{"formula": "substitutional Si on the C site near the SiO2/4H-SiC(11-20) interface", "case": "0.3 Å into the 4H-SiC from interface 2, at a site bonded to 1 O + 3 Si", "xc": "HISS", "remark": "one site in one model; one charge is only metastable; includes a wider rearrangement of the stack; the same calculation in HSE06 missed its lab check", "thermodynamic transition level ε(0/-2) relative to the 4H-SiC valence band maximum [eV]": 3.77}
{"formula": "O-vacancy defect near the Al2O3–4H-SiC(0001) interface", "case": "Al2O3/4H-SiC interface #1 (Si-face, (0001)), 2.9 Å on the amorphous Al2O3 side, bonded to 3 Al", "xc": "HSE06", "remark": "one site in one model; a metastable level; this method missed its lab check", "thermodynamic transition level ε(+1/0) relative to the 4H-SiC valence band maximum [eV]": 0.90, "+1/0 defect level measured down from the conduction-band bottom of 4H-SiC [eV]": 2.23, "Et − Ev (+1/0), a-Al2O3 [eV]": 2.78, "trap depth below the conduction band of amorphous Al2O3, +1/0 transition [eV]": 2.66}